According to perturbation theory (r2SCAN), defect chalcopyrite CdAl2Se4 (space group I-4) has an electronic contribution to the dielectric constant as entered in AMSET of 5.6.
At the hybrid DFT (HSE06) level, ScGa(BO3)2 (space group R-3) shows a lattice contribution to the a-axis thermal conductivity at 300 K (HSE06 + BTE) of 14.52 W/(m·K), a κ_lat along the b axis at 300 K from the phonon Boltzmann equation in HSE06 of 14.52 W/(m·K), a lattice part of the thermal conductivity parallel to c at 300 K (Boltzmann transport theory, HSE06 hybrid DFT) of 12.24 W/(m·K), a mean free path above which phonons carry half of the heat at 300 K (Boltzmann transport, HSE06) of 37.6 nm, an average isotopically pure lattice thermal conductivity at 300 K (BTE, HSE06) of 13.97 W/(m·K) and a 4ph share of the total scattering rate of heat-carrying phonons at 300 K (HSE06 phonon BTE) of 3.0 %.